Within r2SCAN, Sc2WO6 [P321] is found to have an average volume of scandium atoms by Bader partitioning of 8.5 Å^3, an average volume of tungsten atoms by Bader partitioning of 8.5 Å^3 and an average volume of oxygen atoms by Bader partitioning of 13.3 Å^3.